Computed values

crystal & space group & system & theory & remark & result \\
\hline
HfZrSnS6 & R3 & sheet, 3 layers & SevenNet-l3i5+D3(BJ) (machine-learned potential) & - & cleavage energy 0.38 J/m² \\
NaAgF6 & R-3 & Mg substituting for Na, 1 in 4 & B1WC & - & computed largest eigenvalue gap in the neighborhood of the Fermi level 1.462 eV; computed energy separation between the highest filled and lowest empty states 0.309 eV; net spin magnetisation per cell 1 μ_B; maximum site-projected spin moment 0.149 μ_B \\
Ba2Au3Ge & Pmm2 & Pd substituting for Au (next to 3 Au), 8.33% Pd & r2SCAN meta-GGA & - & lattice parameter a 4.459 angstrom; b-axis length 4.686 angstrom; c-axis length 8.046 angstrom; average distance from the impurity site to the 3 nearest atoms 2.773 angstrom; change in average atomic volume -0.469 % \\
ZnMgS$_{2}$(0 1 0) surface & Pnma & thickness t = 7.3 Å & HSE06 hybrid DFT & doubtful: the cells may differ in a second way, such as a distortion that only some of them made, so their differences needn't come from the stated change & film thickness t from the outermost nuclear positions 8.226 angstrom \\
SnTi$_{2}$N(11-20) surface & R3m & thickness t = 6.1 Å & HSE06 hybrid DFT & - & WF 3.72 eV \\
GaZnMg(11-20) surface & P-6m2 & thickness t = 10.8 Å & DFT (PBEsol) & - & mean density of states in a window of roughly ±0.2 eV centred on E$_{F}$ 0.387 states/eV per atom \\
ilmenite-type TiZnO$_{3}$ & - & substitutional vanadium on the Zn site, 1 out of 14 & PBEsol+DMFT & - & maximum PM-phase persistent d-shell moment 2.884 μ_B; maximum short-time (τ = 0) d-shell moment 2.998 μ_B \\
Al$_{4}$Pt$_{4}$Mo$_{2}$Nb & Cm & neutral Pt vacancy (V$_{Pt}$) (next to 2 Al, 2 Mo, 2 Nb and 6 Pt), relative to the pure elements, supercell of 33 atoms & r²SCAN+rVV10 & doubtful: it includes the strain energy of another functional's geometry & defect formation enthalpy ΔH$_{f}$ 2.39 eV \\